Crystal & Symmetry & Case & Functional & Calculated energy gap at the surface [eV] \\
\hline
monoclinic Mg5NiO6(111) & C2/m, #12 & Mg2O2 termination above MgNiO2 & r2SCAN+U & 2.94 \\
LaSeF & P63/mmc & (0001) surface, ending in half a plane of LaF over Se & r²SCAN & 2.14 \\
K2SnCl6 & P21/c & (011) surface, ending in KCl over 4 Cl & r2SCAN+rVV10 & 3.27 \\
beta-SnSe & Cmcm & (111) surface, ending in SnSe over SnSe & r2SCAN+rVV10 & 0.29 \\
NaGdSe2 & R-3m & (0001) surface, ending in half a plane of Na over Se & r2SCAN+rVV10 & 2.22 \\
chalcopyrite As2BeSn(101) & I-42d, #122 & a half layer of As termination above Sn & r²SCAN & 0.57 \\
triclinic C18H10N4O4Zn(01-1) & P-1, #2 & a half layer of C termination above H & r2SCAN+rVV10 & 2.56 \\
YPO4 & P21/c & (011) surface, ending in O over O and YP & r²SCAN & 6.13 \\
orthorhombic perovskite sodium nickel fluoride(001) & - & 2 F termination above F & r2SCAN+U & 4.41 \\
orthorhombic CrLa2N4(100) & Pnma, #62 & La termination above 2 N, N, Cr and LaN & r²SCAN & 1.44 \\
Rb2TiBr6 & Fm-3m & (110) surface, ending in 2 Br over Rb2TiBr2 & r2SCAN+rVV10 & 1.69 \\
Y4Zr3O12 & P-1 & (001) surface, ending in 2 O over Zr & r²SCAN & 4.20 \\
monoclinic iron(II) molybdate(010) & P2/c, #13 & 2 O termination above Mo & r2SCAN+U & 1.11 \\
tetragonal CdMg4S5(001) & I-4m2, #119 & a half layer of Cd termination above S & r²SCAN & 3.25 \\
orthorhombic AgSTl(001) & Pnma, #62 & Ag termination above S & r²SCAN & 0.65 \\
rhombohedral HgMgSe2(11-20) & R3m, #160 & HgMgSe2 termination above HgMgSe2 & r2SCAN+rVV10 & 0.64 \\